First-principles data

HgAsP (P41212), (001) surface | r²SCAN | ionization potential (IP) 4.81 eV
tetragonal CsTaAs2(100) surface (I-42d, #122) | r²SCAN | ionization potential (IP) 3.71 eV
alpha-arsenic(III) telluride(100) surface | r2SCAN+rVV10 | ionization potential (IP) 4.88 eV
orthorhombic RbSr2BiO5(011) surface (Immm, #71) | r²SCAN | ionization potential (IP) 3.91 eV
trigonal La5NdAl6O18(10-14) surface (P321, #150) | r²SCAN (remark: 4f levels left out) | ionization potential (IP) 6.44 eV
tetragonal BiThNSe2(001) surface (P4/nmm, #129) | r²SCAN | ionization potential (IP) 5.20 eV
cubic Tl3TaO4(110) surface (I-43m, #217) | r²SCAN | ionization potential (IP) 5.60 eV
VO2F (Pnma), (100) surface | r2SCAN+rVV10 | ionization potential (IP) 9.49 eV
rhombohedral Li2Sn2S3(01-15) surface (R-3m, #166) | r2SCAN+rVV10 | ionization potential (IP) 3.95 eV
RbPd2Te3 (R-3m), (0001) surface | r2SCAN+rVV10 | ionization potential (IP) 3.51 eV
tetragonal MgAuSb(001) surface (I-4c2, #120) | r2SCAN+rVV10 | ionization potential (IP) 4.40 eV
NaCu5V2S8 (P-42m), (001) surface | r²SCAN | ionization potential (IP) 4.07 eV